Relaxed structures from a DFT study of these cases:
- S on N's site with added H near the interface of Al2O3 on GaN(0001)
- S on N's site near the interface of Al2O3 on GaN(0001)

They can include metastable forms and reference structures, such as a clean host or a free molecule. Learned potentials proposed many of the starting structures, and made any amorphous part.

A periodic cell (Al52Ga75H5N74O79S, charge +1, net moment 1 μB), relaxed in r2SCAN:
286
Lattice="11.4785 0 0 -0.4415 11.47 0 -0.3313 -0.3754 23.6772" pbc="T T T"
N 7.854 5.499 0.025
N 0.793 10.093 0.025
N 8.734 2.457 0.093
N 2.526 4.007 0.073
N 10.949 4.79 0.114
N 4.752 6.266 0.148
N 6.963 8.556 0.145
N 6.54 0.173 0.22
N 0.335 1.686 0.164
N 1.683 7.067 0.241
N 3.908 9.369 0.176
N 10.041 7.839 0.277
N 9.155 10.89 0.278
Ga 5.162 1.484 0.655
Ga 2.157 2.187 0.671
Ga 10.471 3.003 0.734
Ga 7.354 3.739 0.656
Ga 4.321 4.47 0.722
Ga 2.546 10.626 0.728
Ga 8.299 0.733 0.836
Ga 1.222 5.246 0.779
Ga 9.566 6.013 0.776
Ga 6.554 6.753 0.759
Ga 3.49 7.577 0.788
Ga 0.336 8.366 0.807
Ga 5.671 9.831 0.814
Ga 10.966 11.34 0.783
Ga 8.683 9.087 0.876
N 2.113 2.188 2.643
N 5.189 1.443 2.65
N 10.498 2.961 2.688
N 7.399 3.731 2.661
N 4.325 4.493 2.686
N 1.228 5.268 2.738
N 9.598 6.028 2.727
N 6.528 6.79 2.724
N 3.451 7.57 2.727
N 0.344 8.347 2.743
N 2.542 10.62 2.696
N 10.954 11.38 2.729
N 8.289 0.69 2.765
N 8.724 9.093 2.802
N 5.653 9.857 2.753
Ga 3.438 0.931 3.321
Ga 0.354 1.7 3.336
Ga 8.723 2.481 3.347
Ga 5.647 3.213 3.315
Ga 2.574 3.955 3.283
Ga 10.907 4.743 3.31
Ga 7.833 5.501 3.345
Ga 4.763 6.274 3.34
Ga 1.682 7.083 3.321
Ga 6.51 0.186 3.352
Ga 10.058 7.806 3.376
Ga 6.958 8.57 3.394
Ga 3.876 9.362 3.354
Ga 0.795 10.122 3.388
Ga 9.181 10.886 3.386
N 2.57 3.958 5.248
N 6.522 0.179 5.305
N 3.433 0.929 5.286
N 0.352 1.702 5.305
N 8.737 2.464 5.308
N 5.648 3.219 5.283
N 10.907 4.741 5.27
N 7.844 5.515 5.304
N 4.752 6.286 5.305
N 1.673 7.082 5.275
N 10.068 7.802 5.337
N 6.971 8.584 5.341
N 3.872 9.356 5.311
N 0.785 10.114 5.339
N 9.191 10.879 5.339
Ga 1.228 5.261 5.63
Ga 8.29 0.674 5.946
Ga 5.193 1.441 5.936
Ga 2.115 2.191 5.944
Ga 10.499 2.961 5.949
Ga 7.411 3.733 5.937
Ga 4.324 4.492 5.908
Ga 6.526 6.795 5.94
Ga 3.436 7.572 5.934
Ga 5.641 9.869 5.944
Ga 11.392 -0.074 5.984
Ga 9.602 6.023 5.952
Ga 0.344 8.332 5.973
Ga 8.749 9.09 5.968
Ga 2.55 10.625 5.961
N -0.079 -0.061 7.949
N 8.289 0.644 7.903
N 5.188 1.44 7.891
N 2.137 2.139 7.909
N 10.463 2.921 7.912
N 7.434 3.734 7.895
N 4.364 4.493 7.865
S 1.213 5.273 7.917
N 9.554 6.033 7.916
N 6.516 6.821 7.888
N 3.455 7.606 7.895
N 0.33 8.369 7.94
N 8.771 9.086 7.922
N 5.651 9.883 7.894
N 2.54 10.605 7.917
Ga 8.707 2.405 8.543
Ga 5.682 3.212 8.503
Ga 4.76 6.298 8.5
Ga 6.984 8.616 8.514
Ga 3.905 9.385 8.542
Ga 6.521 0.19 8.553
Ga 3.452 0.88 8.585
Ga 0.353 1.694 8.644
Ga 2.771 3.785 8.646
Ga 7.79 5.538 8.561
Ga 10.062 7.791 8.6
Ga 0.777 10.138 8.619
Ga 9.198 10.874 8.58
Ga 10.63 4.667 8.694
Ga 1.739 7.329 8.687
H 0.755 3.355 9.508
N 5.647 3.249 10.429
N 4.778 6.32 10.422
N 6.989 8.664 10.447
N 6.494 0.243 10.499
N 3.408 0.917 10.541
N 8.746 2.439 10.482
N 7.805 5.533 10.527
N 3.86 9.373 10.483
N 9.219 10.877 10.526
N 2.646 3.957 10.571
N 10.832 4.74 10.624
N 1.704 7.051 10.609
N 10.072 7.748 10.553
N 0.805 10.016 10.584
N 0.347 1.607 10.679
Ga 1.226 5.212 11.009
Ga 7.405 3.712 11.063
Ga 4.424 4.56 11.113
Ga 6.51 6.876 11.085
Ga 3.512 7.595 11.126
Ga 8.768 9.106 11.105
Ga 5.64 9.923 11.075
Ga 8.281 0.655 11.188
Ga 5.162 1.514 11.171
Ga 10.465 2.894 11.206
Ga 2.543 10.605 11.22
Ga 2.139 2.18 11.267
Ga 9.506 6.039 11.325
Ga 0.325 8.249 11.3
Ga -0.519 11.243 11.326
H 8.317 0.596 12.72
O 1.099 5.03 12.836
O 6.582 7.401 12.843
O 4.805 1.938 12.935
O 7.325 3.364 12.88
O 4.808 4.789 12.94
O 3.888 7.51 12.915
O 9.075 8.96 12.93
O 5.332 10.004 12.885
O 1.833 2.455 13.082
O 10.39 2.993 13.118
O -0.249 10.692 13.111
O 2.554 10.84 13.096
O 9.014 6.135 13.16
O 0.221 7.849 13.185
Al 8.134 7.683 13.688
Al 5.61 3.3 13.759
Al 0.501 3.602 13.82
Al 5.299 8.395 13.83
Al 8.714 2.904 13.919
Al 4.043 6.067 13.942
Al 4.163 10.907 13.949
Al 0.845 6.376 13.953
Al 10.564 9.196 14.103
Al 1.131 11.139 14.323
Al 2.828 2.406 14.572
O 8.65 1.324 14.759
O -0.287 5.227 14.829
O 2.435 6.187 14.767
Al 9.336 5.742 14.94
O 6.964 8.631 14.868
O 5.532 0.484 15.017
O 4.122 3.596 15.001
O 4.25 9.433 14.982
O 5.087 6.868 15.082
O 9.649 7.632 15.113
O 3.042 0.74 15.227
O 0.415 0.789 15.183
O 6.665 2.98 15.23
O 8.979 4.023 15.205
O 0.709 9.625 15.242
O 9.437 10.247 15.232
Al 10.142 0.503 15.38
O 1.352 3.157 15.388
Al 7.023 1.172 15.606
O 7.529 5.95 15.664
Al 7.955 9.649 15.965
Al 6.504 7.325 16.148
Al 7.458 4.228 16.305
Al 4.5 0.844 16.511
Al 2.426 6.498 16.515
Al -0.155 5.067 16.639
O 7.246 11.102 16.575
Al 0.614 1.977 16.652
Al 4.343 3.966 16.734
Al 4.071 9.166 16.673
O 10.319 1.444 16.852
O 0.745 6.509 16.887
O 2.59 8.221 16.851
Al 0.977 9.098 16.899
O 9.734 5.831 16.963
Al 9.62 7.616 17.038
O 7.968 8.274 17.095
O 6.141 1.453 17.216
O 3.802 2.371 17.275
O 5.919 4.531 17.372
O 3.226 5.216 17.418
O 5.328 8.066 17.361
O 10.766 8.909 17.443
O -0.022 3.559 17.519
O 3.976 10.761 17.468
O 8.499 3.829 17.784
Al 9.556 2.469 18.037
Al 7.138 0.384 18.095
O 1.507 1.401 18.126
O 1.555 9.861 18.476
Al 9.057 5.367 18.704
O 8.487 1.202 18.769
Al 3.283 2.323 18.965
O 9.694 7.225 19.006
Al 5.069 7.685 19.073
Al 10.267 9.315 19.123
Al 1.529 -0.018 19.21
Al 5.885 4.644 19.204
O 5.902 10.803 19.26
O -0.633 11.028 19.31
Al 0.303 3.474 19.394
O 2.125 3.683 19.35
Al 2.921 5.324 19.374
O 4.641 6.018 19.427
O 3.744 8.82 19.43
O 8.676 10.132 19.35
Al 4.089 10.661 19.365
O 10.56 2.201 19.511
O 10.701 4.965 19.461
O 1.669 6.648 19.452
O 3.391 0.609 19.602
Al 9.858 0.507 19.68
O 4.794 3.276 19.66
O 7.528 5.219 19.703
Al 1.941 8.451 19.65
Al -0.196 6.673 19.819
O 6.501 8.098 19.936
Al 7.109 9.693 19.864
O 0.112 8.509 20.079
O 1.577 -0.276 21.136
O 6.725 2.084 21.323
O 0.531 3.624 21.314
O 3.035 5.143 21.299
O 3.979 10.629 21.323
O 9.319 0.632 21.411
O 3.399 2.291 21.548
Al 5.233 2.937 21.538
O 5.801 4.769 21.516
O 2.037 8.653 21.47
O 8.955 3.86 21.572
Al 7.597 5.134 21.639
O 10.786 6.327 21.559
O 7.237 9.763 21.635
Al 3.164 0.462 21.667
O 8.018 6.922 21.721
O 4.83 7.647 21.735
O 10.021 9.269 21.73
Al 0.473 9.596 21.756
Al 8.339 2.134 21.88
Al 2.231 3.647 21.858
Al 10.601 4.525 21.903
Al 6.631 8.072 21.882
Al 4.477 5.9 21.961
Al 3.665 9.009 21.998
Al 9.624 7.533 22.128
Al 8.76 10.482 22.137
H -0.018 1.28 22.82
H 6.244 -0.234 22.875
H 1.347 6.716 22.898
N 3.095 0.51 23.64
N 5.263 2.863 23.633

A periodic cell (Al52Ga75H5N74O79S), relaxed in r2SCAN:
286
Lattice="11.4785 0 0 -0.4415 11.47 0 -0.3313 -0.3754 23.6772" pbc="T T T"
N 7.859 5.497 0.009
N 0.794 10.088 0.006
N 0.338 1.683 0.147
N 8.737 2.455 0.075
N 2.529 4.005 0.061
N 10.951 4.789 0.1
N 4.758 6.266 0.13
N 6.967 8.554 0.131
N 6.546 0.17 0.2
N 1.688 7.065 0.222
N 3.915 9.367 0.164
N 10.045 7.838 0.265
N 9.158 10.886 0.264
Ga 5.17 1.482 0.636
Ga 7.36 3.737 0.646
Ga 2.16 2.184 0.658
Ga 10.474 3.002 0.721
Ga 4.327 4.47 0.706
Ga 6.558 6.751 0.749
Ga 2.548 10.62 0.711
Ga 8.303 0.731 0.825
Ga 1.224 5.246 0.766
Ga 9.571 6.011 0.77
Ga 3.493 7.574 0.778
Ga 0.341 8.361 0.798
Ga 5.677 9.829 0.805
Ga 10.969 11.336 0.768
Ga 8.686 9.084 0.869
N 5.2 1.442 2.626
N 2.118 2.185 2.63
N 7.405 3.729 2.646
N 10.5 2.96 2.672
N 4.335 4.493 2.664
N 1.229 5.267 2.721
N 9.603 6.024 2.717
N 6.534 6.788 2.709
N 3.454 7.566 2.714
N 0.348 8.342 2.732
N 5.657 9.855 2.741
N 2.544 10.61 2.675
N 10.956 11.372 2.711
N 8.294 0.689 2.753
N 8.727 9.089 2.791
Ga 6.517 0.183 3.344
Ga 3.454 0.918 3.281
Ga 0.35 1.693 3.312
Ga 8.729 2.479 3.342
Ga 5.655 3.211 3.301
Ga 2.582 3.964 3.256
Ga 10.913 4.739 3.308
Ga 7.838 5.498 3.339
Ga 4.77 6.274 3.33
Ga 1.686 7.078 3.317
Ga 3.88 9.356 3.344
Ga 10.062 7.802 3.371
Ga 6.961 8.567 3.388
Ga 0.798 10.117 3.377
Ga 9.183 10.882 3.378
N 2.586 3.961 5.225
N 6.528 0.176 5.298
N 3.462 0.904 5.253
N 0.358 1.689 5.288
N 8.748 2.46 5.306
N 5.658 3.217 5.271
N 10.916 4.73 5.273
N 7.849 5.513 5.298
N 4.76 6.287 5.294
N 1.677 7.073 5.273
N 10.071 7.797 5.331
N 6.972 8.582 5.334
N 3.876 9.351 5.303
N 0.787 10.107 5.329
N 9.192 10.874 5.332
Ga 1.235 5.255 5.634
Ga 2.152 2.167 5.799
Ga 8.294 0.671 5.945
Ga 5.206 1.443 5.923
Ga 7.42 3.732 5.934
Ga 4.34 4.496 5.896
Ga 6.531 6.794 5.937
Ga 3.44 7.568 5.931
Ga 5.643 9.866 5.941
Ga 2.551 10.614 5.947
Ga 11.391 -0.086 5.975
Ga 10.507 2.949 5.954
Ga 9.608 6.017 5.951
Ga 0.346 8.324 5.971
Ga 8.75 9.084 5.964
H 1.255 2.882 7.622
N -0.106 -0.106 7.946
N 8.278 0.65 7.907
N 5.152 1.461 7.886
N 2.036 2.254 7.869
N 7.441 3.736 7.895
N 4.396 4.519 7.857
S 1.225 5.256 7.945
N 9.564 6.025 7.918
N 6.526 6.827 7.889
N 3.452 7.616 7.896
N 0.328 8.359 7.94
N 8.76 9.073 7.921
N 5.64 9.893 7.895
N 2.518 10.638 7.913
N 10.502 2.904 7.951
Ga 5.694 3.224 8.512
Ga 4.774 6.325 8.507
Ga 6.975 8.62 8.519
Ga 3.894 9.395 8.544
Ga 6.508 0.199 8.556
Ga 3.469 0.861 8.617
Ga 8.704 2.41 8.555
Ga 7.796 5.542 8.567
Ga 10.059 7.785 8.607
Ga 0.767 10.118 8.632
Ga 9.162 10.849 8.586
Ga 2.858 3.851 8.711
Ga 10.624 4.664 8.717
Ga 1.741 7.335 8.703
Ga 0.214 1.571 8.767
N 5.641 3.26 10.441
N 4.775 6.328 10.433
N 6.478 0.253 10.504
N 3.389 0.933 10.546
N 8.738 2.438 10.499
N 7.807 5.537 10.537
N 6.983 8.671 10.455
N 3.851 9.385 10.49
N 9.211 10.881 10.537
N 2.634 3.962 10.599
N 10.843 4.729 10.634
N 1.701 7.056 10.629
N 10.068 7.747 10.565
N 0.793 10.022 10.6
N 0.335 1.623 10.707
Ga 1.217 5.219 11.027
Ga 7.402 3.72 11.074
Ga 4.421 4.573 11.14
Ga 6.511 6.882 11.089
Ga 3.505 7.603 11.137
Ga 8.765 9.106 11.112
Ga 5.632 9.93 11.077
Ga 8.268 0.655 11.198
Ga 5.154 1.529 11.184
Ga 10.45 2.91 11.229
Ga 2.528 10.608 11.234
Ga 2.121 2.196 11.279
Ga 9.511 6.034 11.335
Ga 0.319 8.251 11.316
Ga -0.53 11.246 11.354
H 8.275 0.583 12.73
O 4.785 1.957 12.947
O 7.316 3.368 12.896
O 1.095 5.029 12.858
O 6.579 7.404 12.853
O 3.885 7.521 12.929
O 9.072 8.966 12.944
O 5.336 10.006 12.893
O 4.808 4.802 12.964
O 1.822 2.454 13.099
O 10.38 2.994 13.144
O -0.255 10.693 13.134
O 2.553 10.852 13.113
O 9.006 6.136 13.179
O 0.213 7.856 13.213
Al 8.131 7.686 13.692
Al 5.604 3.31 13.773
Al 0.494 3.602 13.836
Al 5.3 8.396 13.834
Al 8.705 2.909 13.933
Al 4.033 6.079 13.956
Al 0.836 6.378 13.966
Al 4.166 10.901 13.951
Al 10.561 9.197 14.113
Al 1.129 11.151 14.334
Al 2.825 2.414 14.582
O 8.64 1.327 14.77
O -0.297 5.232 14.845
O 2.427 6.196 14.784
O 6.963 8.632 14.879
O 5.519 0.49 15.02
O 4.118 3.6 15.017
Al 9.327 5.746 14.952
O 4.249 9.432 14.99
O 5.083 6.872 15.093
O 9.645 7.636 15.13
O 0.406 0.801 15.183
O 6.657 2.982 15.244
O 8.972 4.024 15.223
O 9.435 10.249 15.246
O 3.026 0.753 15.25
O 0.713 9.642 15.26
Al 10.136 0.506 15.381
O 1.348 3.166 15.405
Al 7.013 1.173 15.611
O 7.522 5.949 15.682
Al 7.952 9.65 15.974
Al 6.501 7.327 16.156
Al 7.453 4.228 16.32
Al 4.487 0.846 16.516
Al 2.415 6.494 16.531
Al -0.168 5.057 16.649
O 7.234 11.101 16.576
Al 0.608 1.971 16.655
Al 4.344 3.966 16.748
Al 4.064 9.162 16.678
O 10.314 1.428 16.862
O 0.742 6.482 16.923
O 2.579 8.219 16.861
Al 0.978 9.12 16.911
O 9.726 5.834 16.974
Al 9.619 7.62 17.045
O 7.966 8.278 17.107
O 6.131 1.451 17.221
O 3.798 2.374 17.289
O 5.918 4.529 17.388
O 3.232 5.22 17.428
O 5.325 8.067 17.365
O -0.05 3.544 17.523
O 10.771 8.907 17.451
O 3.971 10.759 17.467
O 8.498 3.827 17.794
Al 9.563 2.473 18.038
Al 7.135 0.387 18.097
O 1.495 1.399 18.13
O 1.562 9.87 18.482
Al 9.057 5.369 18.707
O 8.485 1.207 18.767
Al 3.292 2.328 18.982
O 9.698 7.234 19.014
Al 5.07 7.684 19.077
Al 10.263 9.307 19.134
Al 1.525 -0.015 19.215
Al 5.889 4.648 19.221
O 2.122 3.685 19.341
O 8.672 10.134 19.331
O 5.9 10.802 19.256
O -0.635 11.021 19.315
Al 0.303 3.468 19.395
Al 2.924 5.323 19.373
O 4.642 6.021 19.433
O 3.746 8.821 19.423
Al 4.088 10.661 19.361
O 10.559 2.197 19.516
O 10.706 4.966 19.453
O 1.678 6.649 19.457
O 3.392 0.61 19.596
Al 1.948 8.452 19.648
Al 9.855 0.502 19.67
O 4.795 3.279 19.662
O 7.533 5.229 19.702
Al -0.187 6.672 19.812
O 6.51 8.095 19.926
Al 7.11 9.691 19.854
O 0.123 8.507 20.075
O 1.579 -0.275 21.129
O 6.729 2.085 21.302
O 0.532 3.624 21.305
O 3.039 5.138 21.29
O 3.982 10.63 21.312
O 9.317 0.627 21.399
O 3.394 2.289 21.529
Al 5.239 2.935 21.538
O 5.807 4.77 21.496
O 10.791 6.326 21.549
O 2.046 8.657 21.462
O 8.959 3.86 21.557
Al 7.604 5.136 21.639
O 7.237 9.763 21.622
Al 3.166 0.46 21.661
O 8.024 6.924 21.71
O 4.835 7.649 21.718
O 10.018 9.268 21.704
Al 0.477 9.594 21.747
Al 8.342 2.132 21.866
Al 2.231 3.646 21.853
Al 10.603 4.526 21.896
Al 4.481 5.901 21.947
Al 6.637 8.072 21.875
Al 3.673 9.01 21.991
Al 9.629 7.532 22.119
Al 8.76 10.48 22.127
H -0.015 1.278 22.802
H 6.254 -0.241 22.856
H 1.351 6.716 22.879
N 3.1 0.507 23.624
N 5.267 2.862 23.608

A periodic cell (Al52Ga75H5N74O79S, charge +1, net moment 1 μB), relaxed in r2SCAN:
286
Lattice="11.4785 0 0 -0.4415 11.47 0 -0.3313 -0.3754 23.6772" pbc="T T T"
N 2.537 4.009 0.049
N 7.852 5.506 0
N 0.803 10.09 0.009
N 0.344 1.684 0.139
N 8.735 2.459 0.073
N 10.953 4.798 0.095
N 4.758 6.269 0.139
N 6.969 8.559 0.139
N 6.538 0.172 0.201
N 1.694 7.077 0.219
N 3.916 9.372 0.172
N 10.048 7.85 0.259
N 9.159 10.886 0.252
Ga 5.167 1.485 0.649
Ga 2.172 2.191 0.639
Ga 7.352 3.747 0.626
Ga 10.478 3.005 0.698
Ga 4.326 4.473 0.712
Ga 1.239 5.254 0.739
Ga 9.563 6.026 0.742
Ga 2.552 10.629 0.721
Ga 10.969 11.331 0.749
Ga 8.3 0.725 0.799
Ga 6.557 6.757 0.751
Ga 3.497 7.58 0.782
Ga 0.343 8.366 0.797
Ga 5.677 9.833 0.81
Ga 8.689 9.089 0.866
N 5.197 1.445 2.646
N 2.14 2.193 2.603
N 7.389 3.746 2.623
N 8.289 0.675 2.726
N 10.507 2.963 2.659
N 4.331 4.495 2.678
N 1.256 5.276 2.692
N 9.586 6.046 2.684
N 6.532 6.793 2.718
N 3.459 7.573 2.721
N 0.351 8.343 2.736
N 5.658 9.859 2.749
N 2.547 10.623 2.692
N 10.957 11.36 2.689
N 8.729 9.096 2.795
Ga 0.388 1.676 3.25
Ga 10.926 4.783 3.212
Ga 6.518 0.187 3.348
Ga 3.446 0.935 3.319
Ga 8.698 2.476 3.261
Ga 5.652 3.217 3.311
Ga 2.579 3.956 3.268
Ga 7.84 5.502 3.333
Ga 4.768 6.275 3.335
Ga 1.691 7.082 3.313
Ga 3.881 9.364 3.35
Ga 10.061 7.808 3.369
Ga 6.964 8.571 3.389
Ga 0.8 10.12 3.381
Ga 9.187 10.89 3.371
N 10.924 4.81 5.148
N 0.399 1.659 5.198
N 8.694 2.453 5.207
N 2.57 3.955 5.242
N 6.532 0.179 5.304
N 3.437 0.936 5.291
N 5.656 3.224 5.283
N 7.855 5.511 5.3
N 4.759 6.284 5.302
N 1.683 7.08 5.272
N 10.069 7.804 5.335
N 6.978 8.582 5.338
N 3.878 9.357 5.308
N 0.788 10.111 5.335
N 9.198 10.887 5.331
Ga 10.51 2.973 5.611
Ga 1.229 5.26 5.616
Ga 8.303 0.69 5.939
Ga 5.201 1.444 5.933
Ga 2.102 2.191 5.949
Ga 7.43 3.726 5.934
Ga 4.326 4.49 5.905
Ga 9.617 6.014 5.943
Ga 6.535 6.791 5.936
Ga 3.444 7.572 5.93
Ga 5.648 9.869 5.939
Ga -0.079 -0.062 5.976
Ga 0.349 8.328 5.966
Ga 8.755 9.097 5.962
Ga 2.554 10.627 5.957
H 10.611 2.957 7.413
N 8.303 0.662 7.906
N 5.194 1.44 7.89
N 2.111 2.138 7.942
N 7.459 3.717 7.906
N 4.36 4.486 7.866
S 1.183 5.232 7.924
N 9.566 6.026 7.924
N 6.525 6.812 7.888
N 3.456 7.596 7.893
N 0.338 8.355 7.938
N 8.776 9.095 7.92
N 5.655 9.878 7.89
N 2.546 10.606 7.916
N -0.067 -0.061 7.952
Ga 6.527 0.185 8.549
N 10.506 2.907 8.471
Ga 5.689 3.213 8.506
Ga 4.765 6.293 8.499
Ga 6.99 8.613 8.512
Ga 3.906 9.379 8.539
Ga 3.46 0.881 8.588
Ga 7.797 5.53 8.569
Ga 10.062 7.8 8.6
Ga 0.787 10.12 8.617
Ga 9.205 10.882 8.587
Ga 8.667 2.383 8.672
Ga 2.769 3.781 8.657
Ga 1.741 7.3 8.681
Ga 0.423 1.609 8.793
Ga 10.634 4.76 8.848
N 5.648 3.254 10.433
N 4.782 6.314 10.422
N 6.997 8.662 10.445
N 6.497 0.233 10.493
N 3.421 0.917 10.548
N 7.821 5.532 10.539
N 3.862 9.368 10.481
N 9.231 10.887 10.537
N 8.709 2.415 10.606
N 2.626 3.946 10.572
N 1.71 7.046 10.609
N 10.076 7.75 10.556
N 0.811 10.015 10.586
N 10.854 4.767 10.739
N 0.389 1.604 10.758
Ga 7.39 3.726 11.111
Ga 4.41 4.555 11.115
Ga 1.248 5.216 11.056
Ga 6.514 6.875 11.083
Ga 3.515 7.592 11.125
Ga 8.776 9.112 11.105
Ga 5.641 9.916 11.072
Ga 8.265 0.619 11.249
Ga 5.177 1.511 11.171
Ga 10.473 2.888 11.229
Ga 2.55 10.605 11.224
Ga 2.168 2.179 11.314
Ga 0.333 8.248 11.301
Ga 9.511 6.055 11.372
Ga -0.504 11.245 11.352
H 8.245 0.44 12.771
O 6.578 7.407 12.84
O 4.84 1.931 12.935
O 7.32 3.404 12.928
O 4.789 4.784 12.943
O 1.161 5.034 12.882
O 3.879 7.505 12.917
O 9.08 8.958 12.932
O 5.328 9.997 12.881
O 1.855 2.468 13.124
O 10.403 2.997 13.148
O -0.243 10.686 13.126
O 2.558 10.852 13.102
O 8.998 6.144 13.188
O 0.224 7.847 13.189
Al 8.125 7.694 13.693
Al 5.606 3.305 13.775
Al 0.511 3.613 13.842
Al 5.291 8.39 13.829
Al 8.725 2.925 13.938
Al 4.172 10.908 13.946
Al 4.033 6.064 13.952
Al 0.856 6.387 13.975
Al 10.566 9.197 14.111
Al 1.136 11.148 14.332
Al 2.816 2.42 14.628
O 8.648 1.339 14.76
O -0.289 5.24 14.835
O 2.439 6.208 14.799
O 6.965 8.636 14.872
O 5.53 0.483 15.024
O 4.12 3.608 15.014
Al 9.332 5.757 14.962
O 4.244 9.431 14.981
O 5.094 6.869 15.075
O 9.657 7.644 15.126
O 3.034 0.746 15.249
O 0.412 0.8 15.184
O 8.985 4.033 15.231
O 9.437 10.253 15.232
O 6.654 2.986 15.258
O 0.716 9.634 15.252
Al 10.137 0.509 15.379
O 1.34 3.174 15.425
Al 7.02 1.181 15.611
O 7.529 5.956 15.678
Al 7.956 9.656 15.968
Al 6.503 7.33 16.15
Al 7.458 4.234 16.322
Al 4.499 0.841 16.518
Al 2.419 6.496 16.545
Al -0.164 5.055 16.643
O 7.251 11.112 16.575
Al 0.601 1.97 16.666
Al 4.356 3.97 16.749
Al 4.065 9.163 16.671
O 10.313 1.428 16.864
O 0.744 6.478 16.925
O 2.58 8.223 16.867
Al 0.981 9.126 16.91
O 9.732 5.84 16.971
Al 9.624 7.627 17.047
O 7.97 8.284 17.101
O 6.134 1.45 17.225
O 3.799 2.374 17.275
O 5.924 4.541 17.387
O 3.238 5.217 17.433
O 5.324 8.065 17.357
O 10.775 8.916 17.45
O -0.058 3.546 17.531
O 3.975 10.756 17.466
O 8.5 3.835 17.797
Al 9.566 2.479 18.04
Al 7.143 0.39 18.098
O 1.504 1.407 18.134
O 1.565 9.875 18.483
Al 9.059 5.374 18.709
O 8.487 1.214 18.772
Al 3.283 2.326 18.966
O 9.702 7.237 19.013
Al 5.073 7.686 19.071
Al 10.271 9.316 19.134
Al 1.531 -0.012 19.218
Al 5.888 4.653 19.219
O 8.678 10.138 19.342
O 5.905 10.802 19.253
O -0.629 11.029 19.316
Al 0.302 3.472 19.401
O 2.122 3.686 19.35
Al 2.929 5.324 19.375
O 4.644 6.026 19.437
O 3.752 8.822 19.427
Al 4.094 10.662 19.359
O 10.562 2.2 19.52
O 10.702 4.968 19.469
O 1.682 6.651 19.456
O 3.397 0.611 19.597
Al 1.954 8.453 19.646
Al 9.859 0.508 19.671
O 4.789 3.285 19.655
O 7.532 5.234 19.704
Al -0.182 6.677 19.811
O 6.509 8.095 19.927
Al 7.112 9.691 19.852
O 0.129 8.512 20.074
O 1.585 -0.272 21.134
O 6.724 2.087 21.307
O 0.533 3.624 21.31
O 3.041 5.144 21.293
O 3.989 10.631 21.316
O 9.318 0.634 21.4
O 3.401 2.289 21.533
Al 5.233 2.938 21.529
O 5.804 4.77 21.499
O 2.05 8.656 21.465
O 8.957 3.866 21.559
Al 7.6 5.143 21.63
O 10.798 6.336 21.551
O 7.237 9.764 21.622
Al 3.174 0.461 21.658
O 8.027 6.931 21.712
O 4.838 7.652 21.731
O 10.027 9.276 21.703
Al 0.485 9.596 21.744
Al 2.236 3.647 21.839
Al 8.34 2.137 21.858
Al 10.602 4.534 21.882
Al 6.637 8.076 21.876
Al 4.482 5.904 21.95
Al 3.675 9.013 21.995
Al 9.633 7.543 22.111
Al 8.761 10.482 22.114
H -0.007 1.279 22.795
H 6.229 -0.239 22.857
H 1.362 6.743 22.876
N 3.106 0.507 23.626
N 5.261 2.863 23.616
